When the gas-phase dissociation CF3CO → CF3C + O (parent molecule: trifluoroacetyl radical) is calculated with CCSD(T)//ωB97X-D3(BJ) (remark: not checked against measurements), the BDE at 0 K is 7.96 eV.

When the gas-phase dissociation WOBr3 → WOBr2 + Br is calculated with CCSD(T)//ωB97X-D3(BJ) (remark: not checked against measurements; some of this molecule's thresholds have a large triples correction; a ground state's spin is unsure), the BDE at 0 K is 3.12 eV.

We ran ωB97M-V//ωB97X-D3(BJ) on the gas-phase dissociation GeMe3(NC4H8) → GeMe2(NC4H8) + CH3 (ligand: pyrrolidino) (remark: not checked against measurements) and found that its BDE at 0 K is 3.32 eV.

When the gas-phase dissociation FeCpCl(CO) → FeCl(CO) + Cp is calculated with ωB97M-V//ωB97X-D3(BJ) (remark: not checked against measurements; a ground state's spin is unsure), the BDE at 0 K is 2.58 eV.

When the gas-phase dissociation MoCl3(OEt) → MoCl2(OEt) + Cl is calculated with B2GP-PLYP-D3(BJ)//ωB97X-D3(BJ) (remark: not checked against measurements), the BDE at 0 K is 3.47 eV.

When the gas-phase dissociation HSCH2CH2SH → HSCHCH2SH + H (parent molecule: 1,2-ethanedithiol) is calculated with B2GP-PLYP-D3(BJ)//ωB97X-D3(BJ) (remark: not checked against measurements), the BDE at 0 K is 3.85 eV.

We ran PBE0-D3(BJ)//ωB97X-D3(BJ) on the gas-phase dissociation SiHMe(OEt)2 → SiHMe(OEt) + OEt (remark: not checked against measurements; a structure keeps a stray imaginary mode) and found that its BDE at 0 K is 4.77 eV.

We ran ωB97M-V//ωB97X-D3(BJ) on the dissociation of SnH2(AsH3) into SnH(AsH3) and H in the gas phase (remark: not checked against measurements) and found that its BDE at 0 K is 2.70 eV.